Computed values

With HSE06, we obtain for Cl$_{2}$H$_{8}$HgN$_{4}$ in C2/m, No. 12 an average Hg-site bond length (4 nearest neighbors) of 2.430 angstrom.